Calculated properties

At the rev-vdW-DF2 level, TiBr$_4$ on Al-terminated Al$_3$Ti(110) with 17.1 preadsorbed Al atoms per nm² (1.4 nm² of surface per periodic cell) shows a nearest surface Al distance from adsorbate Br of 2.96 Å and a maximum Ti-Br bond length within the adsorbate of 2.40 Å.